Computed values

silicon, monovacancy, charge +1, spin 1/2, about D2d symmetry, nucleus: Si with 4 Si at 2.35 to 2.41 Å, 2.39 Å from the atom with the most spin, mean of 4 alike; DD-PBE0 on HSE06 geometries (remark: the ground state is unsure; may not be the lowest state of this charge; not fully relaxed; not the lowest state that a search found); site spin magnetisation (Voronoi-cell integration) 0.000 electrons
amorphous WO3 surface bearing 4.1 OH groups per square nanometer, a model of the native oxide on W metal, reaction O-H* + Ru(PhEt)(Et-chd) → O-Ru(PhEt)(Et-chd·H)* (Ru(PhEt)(Et-chd) = (1-ethyl-1,4-cyclohexadiene)(ethylbenzene)ruthenium), 1.46 nm² cell; rev-vdW-DF2//r2SCAN+rVV10 (remark: r2SCAN+rVV10 missed its lab check on barriers; a higher saddle may lie on the way; a lower path may exist; an electron probably moves on adsorption; crowded by its periodic images; may be too low, as electrons probably enter the slab's coarsely sampled conduction band; one patch of a glass that a learned potential made; the adsorbed molecule is an ion); activation energy from the adsorbed state 1.33 eV
ordered Hf0.5Zr0.5O2 in Pc, No. 7, complex formed by H in an interstitial position and interstitial O, polar orthorhombic phase, Hf and Zr in alternate (001) planes, charge 0, spin 1/2, about C1 symmetry, nucleus: Zr with 7 O at 2.10 to 2.24 Å, 3.6 Å from the atom with the most spin; DD-PBE0 on HSE06 geometries (remark: this charge is never the stable one); quadrupole interaction constant eQV_zz/h for zirconium-91 -15.8 MHz; site spin magnetisation (Voronoi-cell integration) 0.003 electrons
the gas-phase dissociation PdMe2 → PdMe + CH3; CCSD(T)//ωB97X-D3(BJ) (remark: not checked against measurements); energy required to break the bond at T = 0 K 2.28 eV
germanium-doped tetragonal-phase Hf0.5Zr0.5O2 (P42/nmc), doping level 6.25% of cation sites, stress-free, one quasi-random Hf15Zr15Ge2O64 cell; r2SCAN+rVV10; effective coordination number around Ge 4.0; average bond length of Ge 1.796 angstrom; effective coordination number around Hf 6.4; average bond length of Hf 2.128 angstrom; effective coordination number around Zr 6.5; average bond length of Zr 2.142 angstrom
layered hexagonal (held flat) Zn0.67Mg0.33O with Sr on 8.33% of the cation sites, stress-free, one quasi-random Zn28Mg16Sr4O48 cell; r2SCAN+rVV10; crystal volume per cation-sublattice site 23.51 Å3; axial ratio 1.263
gaseous CHClI2, name: chlorodiiodomethane; ωB97M-V//ωB97X-D3(BJ); vertical ionization energy 9.39 eV
tungsten mononitride in Pm-3m, No. 221, Cu hopping between interstitial positions; DFT (r2SCAN); Bader charge on Cu at the saddle point -0.40 e; transition-state copper magnetic moment 0.0 μB; V_rel (saddle point) 14.5 Å3; shortest Cu–W separation in the transition-state geometry 2.32 angstrom; shortest Cu–N separation in the transition-state geometry 2.88 angstrom
aqueous species Au(CH4N2S)(H2O)⁺, linear, singlet, ligand bound by 1 S; ligand, in any protonation state: thiourea; B3LYP-D4/C-PCM with no outer waters; bond length between Au and the ligand S atom 2.279 angstrom; r(Au–O_water) 2.132 angstrom
CHCHCHCCCO* dissociation into CHCHCHCC* and CO* on Ru(10-11); rev-vdW-DF2 (remark: not checked against measurements); reaction energy with each species adsorbed separately -0.93 eV
Mo/1T-PtS2 monolayer with one upper-face S monovacancy (one Mo atom, no substrate); RPBE on r2SCAN+rVV10 geometries (remark: not checked against measurements; assumes that the spin changes freely; leaving the opening costs more; a lower state that displaces an atom of the sheet isn't counted); trans-sheet penetration energy barrier measured from the deepest adsorption or binding site 2.06 eV
amorphous indium gallium zinc oxide with an atomic ratio of In:Ga:Zn = 5:1:3, O atom (neighbours Zn at 1.93 Å (which has 3 O), In at 2.07 Å (4 O), In at 2.10 Å (6 O); 2.83 Å from the defect) at an O vacancy holding one H (charge -1; as H on metal; the missing O was bonded to 3 In and 1 Zn; nearest metals In at 1.9 Å, Zn at 2.3 Å, In at 2.3 Å, In at 2.5 Å and In at 3.7 Å); HSE06 ΔSCF on r2SCAN geometries (remark: not checked against measurements; a learned potential made the glass; it may ionize in a larger cell; metals trap two of the electrons, and in HSE06 such forms are almost never as stable as charge +1; without the cell's charged background, about 0.2 eV higher per unit of positive charge); O 1s BE shift vs. mean O BE of the defect-free film -0.78 eV